DFT results

According to hybrid DFT (HSE06), Sn on Ga's site with added H near the interface of amorphous Al2O3 on amorphous InGa3Zn2O8 (6.3 Å into the amorphous InGa3Zn2O8 from interface 1) (remark: one site in one model; its depth differs with its charge) has a net magnetic moment (spin only) in charge state +2 of 0.00 μB.

According to optB88-vdW//r²SCAN+rVV10, tetrakis(tert-butoxo)hafnium adsorbed on a full inhibitor layer of pyridine (bound by pyridine → pyridine*; 2.5 per nm²), less one molecule per cell, on bare Ru(0001) (1.57 nm² cell) (remark: not checked against measurements) has an energy of molecular adsorption, with negative values meaning bound of -1.23 eV.

According to ωB97M-V//r²SCAN+rVV10, the reaction MoO2Cl* + H2 → MoHOCl(OH)* on amorphous Ta2O5 with 4.7 OH per nm², carrying the product of O-H* + MoO2Cl2 → O-MoO2Cl* + HCl (1.27 nm² cell) (remark: not checked against measurements; one patch of a glass that a learned potential made; the adsorbed and transition states count from slightly different forms of the surface; the precursor's own reaction is doubtful; the reference surface relaxed to a lower form; the slab has a lower form) has an activation barrier relative to the adsorbed state of 1.69 eV.

At the LAK on r²SCAN geometries level, an O atom (bonded to 1 In, 1 Ga and 2 Zn; 3.36 Å from the defect) at interstitial H (charge -1; as H on metal; nearest metals Zn at 1.7 Å, Ga at 1.7 Å, Zn at 2.9 Å, Zn at 3.0 Å and In at 3.3 Å) in amorphous In-Ga-Zn oxide (In:Ga:Zn = 1:1:2) (remark: such values missed their lab check; a learned potential made the glass; usually not the lowest form at this charge; includes a lasting rearrangement of the glass) shows an electric quadrupole coupling constant C_Q of the O-17 nucleus of 4.13 MHz.

According to r²SCAN+rVV10, the etch step Cl(g) → Cl (on the site's own Si), with none of the surface's bonds parted (the first reaction of Cl• near the Si-Si back bond of (*Si)3SiCl) on Si(111) capped by a monolayer of H, one on each topmost Si (surface unit cell of 1.15 nm²) (remark: this method missed its lab check on barriers; a barrierless path may exist; a structure isn't fully relaxed; another bond may react more easily; its electronic state is in doubt; semilocal DFT tends to lower or remove radicals' barriers; the etchant has already bound at the start; the saddle may be that of another motion) has an E<sub>TS</sub> − E<sub>IS</sub> of 0.31 eV.

At the DFT (r2SCAN) level, interstitial O in amorphous In-Ga oxide (In:Ga = 1:2) (at a site where it rests at charge 0 as a peroxide ion, with O bonded to Ga at 1.88 Å, Ga at 2.12 Å, and O bonded to Ga at 2.00 Å, Ga at 2.01 Å, Fermi level at the conduction band minimum, against ½O2) (remark: a learned potential made the glass; not checked against measurements, and a related check on crystals missed; one site in one model; includes a lasting rearrangement of the glass) shows a ΔE<sub>f</sub> (charge -2) of -1.77 eV.

According to DFT (r2SCAN), ordered Y-for-Al substitution (1 per 8 Al sites) in AlN [P6<sub>3</sub>mc] (hexagonal wurtzite, P3m1-symmetric Al<sub>7</sub>YN<sub>8</sub> cell with no net charge, stretched along [0001], free of lateral and shear stress) has a lateral strain ε<sub>lat</sub> normal to the plane containing the load axis and [2-1-10] at 1% longitudinal tensile strain of -0.2 %, a lateral strain ε<sub>lat</sub> normal to the plane containing the load axis and [2-1-10] at 2.5% longitudinal tensile strain of -0.6 %, a lateral strain ε<sub>lat</sub> normal to the plane containing the load axis and [2-1-10] at 5% longitudinal tensile strain of -1.0 %, a lateral strain ε<sub>lat</sub> normal to the plane containing the load axis and [2-1-10] at 7.5% longitudinal tensile strain of -1.5 %, a lateral strain ε<sub>lat</sub> normal to the plane containing the load axis and [2-1-10] at 10% longitudinal tensile strain of -1.8 % and a lateral strain ε<sub>lat</sub> normal to the plane containing the load axis and [2-1-10] at 12.5% longitudinal tensile strain of -2.1 %.

According to DFT (r2SCAN), As substituting for Si at the coincidence interface of Si-terminated CoSi2(111) with Si-terminated 3C-SiC(111) (one solute atom per 1.10 nm², matched at 9:13 surface cells, rotated by 13.9°, SiC strained by 1.5% and 1.5%) (remark: not checked against measurements; an idealized interface, with no sites tried inside the SiC) has an energy of the solute at its most stable segregation site minus that on a substitutional site in bulk CoSi<sub>2</sub> of -0.72 eV.

According to PBE0-D3(BJ)/SMD//B3LYP-D4, Si–O bond scission in aqueous Si(OH)<sub>3</sub>-OSiH<sub>3</sub>, a molecular model of SiO<sub>2</sub>, by H2O with the aid of HF (3 additional explicit H₂O, etchant at 1 mol L⁻¹, associative reaction path) (remark: this method missed its lab check; the change with temperature is unreliable) has a log10 k (Eyring, per bond, k in s⁻¹, 80 °C, 1 M etchant) of -1.5.

According to ωB97X-D3(BJ), gaseous HfCl4(CO) (name: carbonyltetrachlorohafnium) has a Hirshfeld atomic charge of Hf of 0.59 e, a charge on each chlorine atom by Hirshfeld partitioning of -0.18 e and a q<sub>Hirshfeld</sub>(CO) of 0.13 e.

According to r²SCAN+rVV10, a free-standing Hf<sub>0.5</sub>Zr<sub>0.5</sub>O<sub>2</sub> slab (parent phase: monoclinic P21/c, orientation: (111), cation layers: 10) (plane-by-plane Hf/Zr ordering, uncovered surfaces) (remark: not checked against measurements; the k-mesh can miss a band edge) has a depth of the valence band maximum below the higher of the two surface vacuum levels of 7.17 eV, an ionization energy (IE) on the side with the lower vacuum energy of 7.13 eV, an electron affinity (EA) at the higher-vacuum-level face of 3.03 eV, a χ (surface with lower E<sub>vac</sub>) of 2.98 eV and a calculated bandgap (counting any surface states) of 4.2 eV.

At the DD-PBE0 level, F_O in amorphous In-Ga-Zn-O (In:Ga:Zn = 10:1:1) (O site originally coordinated by four In atoms at 2.11, 2.18, 2.20 and 2.44 Å) (remark: a learned potential made the glass; not checked against measurements; one site in one model) shows a reaction energy E<sub>r</sub> for occupying the vacant O site from ½F<sub>2</sub> (charge state going from 0 to +1, electron chemical potential at the CBM, negative if downhill) of -4.66 eV and a reaction energy E<sub>r</sub> for occupying the vacant O site from ½F<sub>2</sub> (charge state going from +2 to +1, electron chemical potential at the CBM, negative if downhill) of -4.62 eV.

At the ωB97M-V//ωB97X-D3(BJ) level, the gas-phase dissociation Zr(MeCp)2(OMe)⁺ → Zr(MeCp)2⁺ + OCH3 (remark: not checked against measurements) shows an energy change on dissociation at 0 K of 4.40 eV.

At the scalar-relativistic CCSD(T) level, a pair of neutral Na and Ru atoms in vacuum (lowest-energy electronic solution found, classical scattering integral over the repulsive part of the pair potential, energy as E<sub>CM</sub>) (remark: not checked against measurements) shows a MTCS at 100 eV of 3.39 Å², a MTCS at 300 eV of 1.96 Å², a MTCS at 1000 eV of 0.969 Å² and a MTCS at 3000 eV of 0.459 Å².

At the LAK on r²SCAN geometries level, an O atom (neighbours Zn at 1.97 Å (which has 4 O), In at 2.06 Å (4 O), In at 2.08 Å (5 O); 2.55 Å from the defect) at interstitial H (charge -1; as H on metal; nearest metals Ga at 1.5 Å, Zn at 2.5 Å, In at 2.5 Å, Ga at 3.0 Å and Zn at 3.4 Å) in amorphous In-Ga-Zn oxide (In:Ga:Zn = 1:3:2) (remark: such values missed their lab check; a learned potential made the glass; usually not the lowest form at this charge) shows an electric quadrupole coupling constant C_Q of the O-17 nucleus of 4.78 MHz and an EFG asymmetry parameter η of 0.19.

At the r²SCAN+rVV10 level, germanium ad-atom on a single freestanding sheet of 2H-phase WSe<sub>2</sub> shows a most stable charge state for E<sub>F</sub> at midgap of 0.00 e.

According to B2GP-PLYP-D3(BJ)//ωB97X-D3(BJ), the gas-phase dissociation InH3(NH3) → InH2(NH3) + H (remark: not checked against measurements) has an energy required to break the bond at T = 0 K of 3.09 eV.

At the DFT (r2SCAN) level, the Zr-site vacancy at the Al/Zr-terminated (100) facet of Al<sub>3</sub>Zr (L1_2) (bulk-terminated, minimum-surface-energy termination) (remark: not checked against measurements; may include the magnetism of the slab's underside; uses lower magnetic states in which it wasn't relaxed; an unusually large prefactor, for which the harmonic approximation is untested) shows a ν* (Vineyard) of 6000 THz.

At the r²SCAN+rVV10 level, Cl2 adsorbed on TiN(111), with a full layer of O in the places of the next N, and H on one O in three (coverage 1.08 per nm², intact) (remark: an idealized termination; at best metastable, as a reacted form is lower in r2SCAN+rVV10) shows a deformation energy of the surface of 0.02 eV, an adsorbate contribution to the deformation energy of 0.06 eV, an interaction energy between the distorted adsorbate and distorted surface of -0.57 eV, a nonlocal vdW term of the adsorption energy of -0.15 eV, a ΔZPVE upon adsorption of 0.01 eV and a highest harmonic wavenumber of the adsorbate of 392 cm^-1.

According to hybrid DFT (HSE06), interstitial H near the interface of pseudomorphic Si0.75Ge0.25 on Si(001) (8.3 Å into the Si0.75Ge0.25 from interface 1, bonded to 2 Si at charge +1, bonded to 1 Si at charge -1, Fermi level at the VBM of Si0.75Ge0.25, against H2 molecules) (remark: one site in one model; not checked against measurements) has a ΔE<sub>f</sub>, charge state +1 of 1.10 eV, a ΔE<sub>f</sub>, charge state 0 of 1.81 eV and a ΔE<sub>f</sub>, charge state -1 of 2.02 eV.

According to hybrid DFT (HSE06), F on O's site in a stack of amorphous Ta<sub>2</sub>O<sub>5</sub> between TiN(001) electrodes (2.0 Å from the terminating plane of the electrode at interface 1, local bonding 2 Ta + 1 Ti, density per area 8.6×10¹³ cm⁻²) (remark: one site in one model; includes another atom's leaving its site) has a change in the electrode's Bader electron count caused by the defect of 0.39 and a net atomic charge of F from Bader analysis of -0.81 e.

According to r²SCAN ΔSCF on r²SCAN+rVV10 geometries, an Al atom (in C2H6Al; bonded to 2 C, and to 4 W of the surface) of the adsorbed product of the step AlMe3 → AlMe2* + Me* on bare W(110) surface (θ = 0.88 nm⁻²) (remark: its lab check passed, but had no case like this; its calibration, in a metal, may not carry over; the product may have lower forms) has a binding energy of the Al 2p3/2 photoemission line (zero at the Fermi level, calibrated using one measured line) of 72.17 eV.

According to hybrid DFT (HSE06), Sr<sub>2</sub>Bi<sub>3</sub> [Pnna] (r2SCAN-optimized geometry, lattice parameters a > b > c) (remark: without dispersion, so weakly bound layers or chains may lie too far apart) has an average Fermi velocity of 7.71 ×10⁵ m/s.

At the transition-state theory on CCSD(T)//PBE0-D3(BJ) with Lindemann falloff level, the gas-phase reaction HiPr-amd → CH3CH(CH3)NC(CH3)NC(CH3)CH3 + H2 (HiPr-amd: N,N'-diisopropylacetamidine) (remark: the same calculation in ωB97M-V missed its lab check on main-group rates) shows a log10 k (s⁻¹) at 300 °C in 100 Pa N<sub>2</sub> of -8.1.